Calculated properties

When the 24 Zn atoms in amorphous In-Ga-Zn oxide (In:Ga:Zn = 4:2:3) (defect-free, quenched sample 6) is calculated with LAK on r²SCAN geometries (remark: such values missed their lab check; a learned potential made the glass), the average absolute nuclear quadrupole coupling constant C_Q of ⁶⁷Zn across all sites is 23.2 MHz, the average magnitude of C_Q(⁶⁷Zn) for the 18 Zn atoms bonded to 4 O is 23.9 MHz and the average magnitude of C_Q(⁶⁷Zn) for the 6 Zn atoms bonded to 5 O is 21.3 MHz. We ran rev-vdW-DF2 on bilayer SnS₂ stacked AbC AcB with one layer rotated in plane by 180° (P_⊥ = 2 GPa, sites bottom → top, anions uppercase) (remark: not checked against measurements) and found that its electrostatic potential difference (vacuum above minus vacuum below) is 41.0 mV, its interlayer shear mode (SM) frequency for rigid layers is 28.8 cm-1, its out-of-plane rigid-layer mode frequency is 46.4 cm-1 and its avg. ESP at upper-layer atoms minus avg. ESP at lower-layer atoms is 41.0 mV. We ran HSE06 on r²SCAN geometries on an In atom (bonded to 5 O; 3.04 Å from the defect) at interstitial H (charge -1; as H on metal; nearest metals In at 1.8 Å, In at 1.9 Å, Zn at 2.9 Å, In at 3.0 Å and Zn at 3.4 Å) in amorphous In-Zn oxide (In:Zn = 2:1) (remark: such values missed their lab check, which had only other elements; a learned potential made the glass; usually not the lowest form at this charge) and found that its QCC C_Q for In-115 is 114 MHz. We ran rev-vdW-DF2 on cyclo-CCH₂CH₂CH(O)CHCH₂CH₂CH_ads at the Rh(211) surface (remark: this method missed its lab check) and found that its E_form (ref. H₂O(g), CH₄(g), H₂(g)) is 6.62 eV.